Computed values

NbSc in P-6m2, hexagonal, (11-20)-oriented surface, thickness t = 6.1 Å | PBEsol+SOC | work function Φ 3.20 eV
MoSi4W, slab cut parallel to the (100) plane, ~9 Å thick ({110} of the parent tetragonal lattice), outermost Mo replaced by Ta | vdW-DF-cx | work function Φ 4.28 eV